Calculated properties

| compound | space group | case | theory | remark | energy change of the overall reaction per etched atom [eV] |
|---|---|---|---|---|---|
| fluorinated m-HfO₂(1̄11) with 18.3 F/nm² | - | reaction Hf* + 4 F* + 4 HBr(g) → Hf vacancy + HfBr4(g) + 4 HF(g) at a top Hf atom (originally bonded to 6 F; already out on the surface, 6.3 Å from its lattice site), rebuilt surface, 1.31 nm² simulation cell | RPBE//r2SCAN+rVV10 | r2SCAN+rVV10 missed its lab check on which materials etch; the surface has many rebuilt forms, and lower ones may exist; the surface is metastable, as it has a lower form | 1.84 |
| bulk crystalline ZrF₄ | C2/c | etch reaction ZrF4(s) + H2O(g) → ZrF3(OH)(g) + HF(g) | rev-vdW-DF2//r2SCAN+rVV10 | only r2SCAN+rVV10 has a lab check's verdict | 2.39 |
| HfF4(-111) | - | reaction Hf* + 4 F* + 3 SiH4(g) → Hf vacancy + HfH3F(g) + 3 SiH3F(g) at a top Hf atom (originally bonded to 6 F), 1.78 nm² cell | rev-vdW-DF2//r2SCAN+rVV10 | r2SCAN+rVV10 missed its lab check on which materials etch | 5.87 |
| GaF₃(011̄2) with one added GaF₃ unit | - | reaction Ga* + 3 F* + 3 SiI4(g) → GaI3(g) + 3 SiFI3(g) at the added Ga atom (originally bonded to 6 F), A = 2.01 nm² per surface cell | RPBE//r2SCAN+rVV10 | r2SCAN+rVV10 missed its lab check on which materials etch | -2.19 |